{"formula": "amorphous In-Ga mixed oxide with a molar In-to-Ga ratio of 1:5", "case": "Ga atom (neighbours O at 1.85, 1.85, 1.87 and 1.87 Å; nearest metal Ga at 3.07 Å; 2.13 Å from the defect) at an O vacancy (charge +2; the missing O was bonded to 3 Ga; nearest metals Ga at 1.6 Å, Ga at 2.0 Å, Ga at 2.1 Å, In at 2.9 Å and Ga at 3.6 Å)", "xc": "HSE06 ΔSCF on r²SCAN geometries", "remark": "not checked against measurements; a learned potential made the glass; without the cell's charged background, about 0.2 eV higher per unit of positive charge", "ΔE_B(Ga 2p) with respect to the pristine-film Ga average [eV]": 0.93}
{"formula": "non-crystalline Ga2O3", "case": "Ga atom (with a share of the trapped electrons; neighbours O at 1.89, 1.89 and 2.01 Å; nearest metal Ga at 2.53 Å; 1.37 Å from the defect) at an O vacancy (charge 0; the missing O was bonded to 3 Ga; nearest metals Ga at 1.4 Å, Ga at 1.5 Å, Ga at 2.3 Å, Ga at 3.3 Å and Ga at 3.3 Å)", "xc": "HSE06 ΔSCF on r²SCAN geometries", "remark": "not checked against measurements; a learned potential made the glass", "ΔE_B(Ga 2p) with respect to the pristine-film Ga average [eV]": -0.17}
{"formula": "amorphous Ga-Zn mixed oxide with a molar Ga-to-Zn ratio of 1:1", "case": "Ga atom (neighbours O at 1.75, 1.76 and 1.79 Å; nearest metal Ga at 2.95 Å; 2.86 Å from the defect) at an O vacancy (charge +2; the missing O was bonded to 2 Ga and 1 Zn; nearest metals Zn at 2.0 Å, Ga at 2.2 Å, Ga at 2.9 Å, Zn at 3.3 Å and Ga at 3.5 Å)", "xc": "r²SCAN ΔSCF", "remark": "not checked against measurements; a learned potential made the glass; without the cell's charged background, about 0.2 eV higher per unit of positive charge", "ΔE_B(Ga 2p) with respect to the pristine-film Ga average [eV]": 1.14}
{"formula": "amorphous Ga-Zn mixed oxide with a molar Ga-to-Zn ratio of 2:1", "case": "Ga atom (neighbours O at 1.84, 1.86 and 1.89 Å; H at 1.56 Å; nearest metal Ga at 2.78 Å; 1.56 Å from the defect) at an O vacancy holding one H (charge -1; as H on metal; the missing O was bonded to 3 Ga; nearest metals Ga at 1.2 Å, Ga at 1.8 Å, Ga at 2.8 Å, Ga at 2.9 Å and Zn at 3.5 Å)", "xc": "r²SCAN ΔSCF", "remark": "not checked against measurements; a learned potential made the glass; metals trap two of the electrons; without the cell's charged background, about 0.2 eV higher per unit of positive charge", "ΔE_B(Ga 2p) with respect to the pristine-film Ga average [eV]": -0.45}
{"formula": "fully strained Al0.25Ga0.75N epilayer on GaN(0001)", "case": "Ga atom (bonded to 3 N at 1.88 Å and 1 H at 1.95 Å; bonded to the added H; 4.3 Å into the GaN from the interface at the Ga face (0001) of GaN) at interstitial H (charge +1; 2.4 Å into the GaN from the interface at the Ga face (0001) of GaN) in a stack", "xc": "HSE06 ΔSCF", "remark": "atoms' shifts narrowly missed their lab check; one small model of the interface; the alloy is an ordered stand-in", "Ga 2p CLS vs. the same atom with the defect absent [eV]": 1.16}
{"formula": "non-crystalline In–Ga–Zn oxide with [In]:[Ga]:[Zn] = 1:4:1", "case": "Ga atom (with a share of the trapped electrons; neighbours O at 1.88, 1.89 and 1.97 Å; nearest metal Zn at 2.33 Å; 3.94 Å from the defect) at interstitial H (charge -1; as a hydroxyl; nearest metals Zn at 2.4 Å, Ga at 2.5 Å, Zn at 2.6 Å, Ga at 2.6 Å and In at 3.1 Å)", "xc": "r²SCAN ΔSCF", "remark": "not checked against measurements; a learned potential made the glass; metals trap two of the electrons, and in HSE06 such forms are almost never as stable as charge +1; includes a lasting rearrangement of the glass; without the cell's charged background, about 0.2 eV higher per unit of positive charge", "ΔE_B(Ga 2p) with respect to the pristine-film Ga average [eV]": -0.75}
{"formula": "amorphous Ga-Zn mixed oxide with a molar Ga-to-Zn ratio of 1:2", "case": "Ga atom (neighbours O at 1.79, 1.80, 1.85 and 1.87 Å; nearest metal Zn at 3.21 Å; 2.52 Å from the defect) at interstitial H (charge +1; as a hydroxyl; nearest metals Zn at 2.5 Å, Ga at 2.5 Å, Zn at 2.6 Å, Zn at 2.9 Å and Zn at 3.1 Å)", "xc": "LAK ΔSCF on r²SCAN geometries", "remark": "not checked against measurements; a learned potential made the glass; without the cell's charged background, about 0.2 eV higher per unit of positive charge", "ΔE_B(Ga 2p) with respect to the pristine-film Ga average [eV]": 0.09}
{"formula": "amorphous In-Ga oxide (In:Ga = 1:2)", "case": "Ga atom (with a share of the trapped electrons; neighbours O at 1.84, 1.90 and 1.93 Å; nearest metal Ga at 2.62 Å; 1.62 Å from the defect) at an O vacancy with one H 2.3 Å away (charge -1; as H on metal; the missing O was bonded to 1 In and 3 Ga; the metals nearest to the vacant site are Ga at 1.6 Å, Ga at 1.7 Å, Ga at 2.3 Å, In at 2.7 Å and Ga at 3.3 Å)", "xc": "HSE06 ΔSCF on r²SCAN geometries", "remark": "not checked against measurements; a learned potential made the glass; metals trap two of the electrons, and in HSE06 such forms are almost never as stable as charge +1; without the cell's charged background, about 0.2 eV higher per unit of positive charge", "ΔE_B(Ga 2p) with respect to the pristine-film Ga average [eV]": -0.62}
{"formula": "amorphous Ga-Zn oxide (Ga:Zn = 5:1)", "case": "Ga atom (with a share of the trapped electrons; neighbours O at 1.97, 1.97, 2.04 and 2.08 Å; nearest metal Ga at 2.44 Å; 2.24 Å from the defect) at interstitial H (charge -1; as a hydroxyl; nearest metals Ga at 2.2 Å, Zn at 2.5 Å, Ga at 2.5 Å, Ga at 2.7 Å and Ga at 3.1 Å)", "xc": "HSE06 ΔSCF on r²SCAN geometries", "remark": "not checked against measurements; a learned potential made the glass; metals trap two of the electrons; includes a lasting rearrangement of the glass; without the cell's charged background, about 0.2 eV higher per unit of positive charge", "ΔE_B(Ga 2p) with respect to the pristine-film Ga average [eV]": -0.55}